Calculated properties

With HSE06 hybrid DFT, we obtain for an Al atom (bonded to 4 O at 1.78 to 1.86 Å and 1 Cl at 2.49 Å; bonded to the added Cl; at the interface) at an O vacancy with added 2 Cl (charge +2; 1.2 Å into the amorphous InGaZnO4 from the interface) in a stack of amorphous Al2O3 on amorphous InGaZnO4 (remark: one small model of the interface; includes a wider rearrangement of the stack) an intrinsic-atomic-orbital (IAO) charge of Al (ground state) of 1.25 e.

Calculations on an added Al atom (bonded to 3 C at 1.91 to 1.92 Å; 3.5 Å into the 4H-SiC from the interface at the Si face (0001) of 4H-SiC) at Al on Si's site with added H (charge 0; 1.5 Å into the 4H-SiC from the interface at the Si face (0001) of 4H-SiC) in a stack of 4H-SiC substrate with its polar faces covered by nitrided SiO2 with HSE06 hybrid DFT (remark: one small model of the interface) yield an intrinsic-atomic-orbital (IAO) charge of Al (ground state) of 0.89 e.

With HSE06 hybrid DFT, we obtain for an Al atom (bonded to 3 N at 1.87 to 1.91 Å; 1.9 Å from the defect's centre; 1.0 Å into the Al0.25Ga0.75N from the interface at the N face (000-1) of GaN) at an N vacancy (charge 0; spin moment 1 μB; 1.6 Å into the Al0.25Ga0.75N from the interface at the N face (000-1) of GaN) in a stack of fully strained Al0.25Ga0.75N on (0001) GaN (remark: one small model of the interface; the alloy is an ordered stand-in) an intrinsic-atomic-orbital (IAO) charge of Al (ground state) of 0.93 e.

With HSE06 hybrid DFT, we obtain for an Al atom (bonded to 4 O at 1.71 to 1.72 Å; 2.2 Å from the defect's centre; 1.5 Å into the amorphous Al2O3 from the interface) at an O vacancy (charge +2; 2.0 Å into the amorphous Al2O3 from the interface) in a stack of a-ZrO2-coated a-Al2O3 (remark: one small model of the interface; includes a wider rearrangement of the stack) an intrinsic-atomic-orbital (IAO) charge of Al (ground state) of 1.30 e.